r2SCAN+rVV10 gives the reaction Si-H + NH3 → Si-NH2 + H2 of one molecule with one Si-H bond in amorphous SiCN:H with a hydrogen content of 21 at.% (simulation cell Si46N32C26H28) (at one 1.47 Å bond picked as typical, with the attacked Si bonded to 1 H, 2 N and 1 C, and the leaving H to 1 Si, before the molecule comes) (remark: the glass is a bond-switching model) an atoms-in-molecules (AIM) charge on the Si undergoing attack of 2.86 e and a net atomic charge of the leaving H from Bader analysis of -0.67 e.

r2SCAN+rVV10 predicts that the reaction Si-CH3 + HCl → Si-Cl + CH4 of one molecule with one Si-CH3 bond in organosilicate glass (SiCOH) in porous form (methyl:Si = 2:3, cell formula Si27C18O45H54) (product geometry after breaking one typical 1.83 Å bond that joined the target Si (neighbors: 3 O, 1 C) to the leaving C (neighbors: 3 H, 1 Si, angles to this bond 110°, 110° and 112°)) (remark: the glass is a bond-switching model) has an atoms-in-molecules (AIM) charge on the Si undergoing attack of 3.20 e and a Bader charge of the chlorine from the molecule of -0.76 e.

r2SCAN+rVV10 predicts that the reaction Si-N + H2O → Si-OH + H-N of one molecule with one Si-N bond in non-crystalline Si4O5N2 (at one 1.73 Å bond picked as typical, with the attacked Si bonded to 2 O and 2 N, and the leaving N to 3 Si at angles of 131° and 131° to the bond, in the product) (remark: a learned potential made the glass; the attacked bond doesn't fully break) has an atoms-in-molecules (AIM) charge on the Si undergoing attack of 3.22 e, a net atomic charge of the leaving N from Bader analysis of -1.99 e, a Bader charge of the oxygen from the molecule of -1.45 e and a q_Bader(transferred H) of 0.45 e.

r2SCAN+rVV10 predicts that the reaction Si-C + H2O → Si-OH + H-C of one molecule with one Si-C bond in amorphous silicon oxycarbide with 9% C and no H (modelled as Si42C10O64) (at one 2.05 Å bond picked for a low transition state, with the attacked Si bonded to 2 O and 2 C, and the leaving C to 4 Si at angles of 100°, 101° and 113° to the bond, in the product) (remark: the glass is a bond-switching model) has an atoms-in-molecules (AIM) charge on the Si undergoing attack of 3.12 e, a net atomic charge of the leaving C from Bader analysis of -2.13 e, a Bader charge of the oxygen from the molecule of -1.44 e and a q_Bader(transferred H) of 0.06 e.